Calculated properties

a-GaZnO (Ga:Zn = 1:1), Zn atom (bonded to 5 O at 1.96 to 2.34 Å), no defects, quench #4 | HSE06 on r2SCAN geometries (remark: such values missed their lab check; a learned potential made the glass) | ⁶⁷Zn NMR quadrupolar coupling parameter C_Q: 15.1 MHz
BF3 adsorbed on Si0.5Ge0.5(100) with OH on the Si and H on the Ge of each dimer, on alternate sides of the row, molecularly adsorbed at 0.82 per nm² | rev-vdW-DF2//r2SCAN+rVV10 (remark: not checked against measurements; one random arrangement of the alloy) | adsorption energy E_ads (negative = exothermic): -0.73 eV
gaseous SnF(OH)2, name: fluorodihydroxotin | G0W0@ωB97X-D3(BJ)//ωB97X-D3(BJ) (remark: not checked against measurements) | electron binding energy of occupied level 1, numbered downward from the highest with degenerate levels taken together: 9.9 eV | electron binding energy of occupied level 2, numbered downward from the highest with degenerate levels taken together: 11.9 eV | electron binding energy of occupied level 3, numbered downward from the highest with degenerate levels taken together: 12.3 eV | electron binding energy of occupied level 4, numbered downward from the highest with degenerate levels taken together: 12.6 eV | electron binding energy of occupied level 5, numbered downward from the highest with degenerate levels taken together: 13.1 eV | electron binding energy of occupied level 6, numbered downward from the highest with degenerate levels taken together: 13.7 eV
aqueous cleavage of the Si-C bond of Si(OH)-CH2 at a corner of the cage Si4(CH2)6, whose other corners bear H (a cluster model of SiC) by acid hydrolysis with H3O⁺, 3 extra explicit H2O, [etchant] = 1 M, dissociative mechanism | ωB97M-V/SMD//B3LYP-D4 (remark: this method missed its lab check; probably too high, as the hydronium must stay beside the bond) | largest free energy barrier at 25 °C measured from the reactants or any preceding minimum: 157.9 kJ/mol | log10 k (Eyring, per bond, k in s⁻¹, 25 °C, 1 M etchant): -14.9 | base-10 logarithm of the second-order rate constant per bond in L/(mol·s) from the Eyring equation at 25 °C and infinite dilution: -14.9
amorphous In-Ga-Zn-O (In:Ga:Zn = 2:3:1), O atom (bonded to 2 Ga and 1 Zn; 3.91 Å from the defect) at interstitial H (charge -1; as H on metal; nearest metals Ga at 1.6 Å, Ga at 2.3 Å, Ga at 2.5 Å, Ga at 2.7 Å and Ga at 3.0 Å) | r2SCAN (remark: such values missed their lab check; a learned potential made the glass; usually not the lowest form at this charge) | C_Q(¹⁷O): 5.60 MHz | asymmetry parameter η of the electric field gradient tensor: 0.77
scandium trialuminide (Pm-3m, No. 221), L12 structure, tension along [111] at a constant negative pressure of −2 GPa, other stresses relaxed, stress and strain taken relative to the hydrostatic state | r2SCAN | bond length d of the most stretched Al–Al pair at a tensile strain of 0%: 2.908 angstrom | bond length d of the most stretched Al–Al pair at a tensile strain of 1%: 2.926 angstrom | bond length d of the most stretched Al–Al pair at a tensile strain of 2.5%: 2.954 angstrom | bond length d of the most stretched Al–Al pair at a tensile strain of 5%: 3.000 angstrom | bond length d of the most stretched Al–Al pair at a tensile strain of 7.5%: 3.047 angstrom | bond length d of the most stretched Al–Al pair at a tensile strain of 10%: 3.096 angstrom
a-InZnO (In:Zn = 5:1), In atom (bonded to 6 O at 2.03 to 2.35 Å), no defects, quench #6 | HSE06 on r2SCAN geometries (remark: such values missed their lab check, which had only other elements; a learned potential made the glass) | C_Q(¹¹⁵In): -265 MHz
gas-phase dissociative electron attachment e⁻ + InMe2(iPr-amd) → InMe(iPr-amd) + CH3⁻, iPr-amd: N,N'-diisopropylacetamidinato | r2SCAN-D4//ωB97X-D3(BJ) (remark: not checked against measurements) | minimum energy thermochemically required for the reaction at 0 K: 2.64 eV
HfO2/SiO2 on Si0.75Ge0.25(001) strained to Si, Si atom (bonded to 1 O at 1.64 Å, 1 P at 2.33 Å and 2 Si at 2.33 to 2.35 Å; bonded to the added P; 0.7 Å into the Si0.75Ge0.25 from the Si0.75Ge0.25/SiO2 interface at the channel's lower face) at a Si dangling bond (backed by two Ge and one Si) with P in place of the Si (charge 0; 0.5 Å into the Si0.75Ge0.25 from the Si0.75Ge0.25/SiO2 interface at the channel's lower face) in a stack | PBEsol ΔSCF on HSE06 geometries (remark: atoms' shifts narrowly missed their lab check; one small model of the interface; the alloy is an ordered stand-in; the frozen core made Si's shifts 12% too large in test molecules) | ΔBE(Si 2p) vs. the interior average of defect-free Si0.75Ge0.25: 0.97 eV | initial-state (IS) core-level shift ΔEIS of Si 2p, with the mean binding energy inside the defect-free Si0.75Ge0.25 taken as zero: 0.60 eV | final-state contribution to the Si 2p binding-energy shift relative to the mean line inside defect-free Si0.75Ge0.25: 0.37 eV
amorphous In-Ga-Zn-O (In:Ga:Zn = 1:2:1), O atom (bonded to 2 Ga and 2 Zn; 3.49 Å from the defect) at an O vacancy holding one H (charge +1; as H on metal; the missing O was bonded to 2 Ga and 1 Zn; nearest metals Ga at 1.6 Å, Zn at 2.6 Å, Ga at 2.7 Å, Ga at 2.9 Å and Ga at 3.1 Å) | HSE06 on r2SCAN geometries (remark: such values missed their lab check; a learned potential made the glass) | C_Q(¹⁷O): -3.31 MHz
rock salt-type GaN:Ca,Ge (4.17% Ca, 4.17% Ge, relative to all cations), unstressed, disorder represented by a single Ga44Ca2Ge2N48 quasirandom cell | r2SCAN+rVV10 | effective coordination number of N: 5.8 | mean N bond length: 2.110 angstrom
Ga vacancy with added H near the interface of Al2O3 on GaN(0001), 0.8 Å from the Al2O3/Ga-face GaN(0001) interface (interface 1), on the GaN side | r2SCAN (remark: one site in one model; not checked against measurements) | hydrogen binding energy (> 0 if bound) relative to the interstitial 5.1 Å within GaN, EF at mid-gap of GaN: 3.51 eV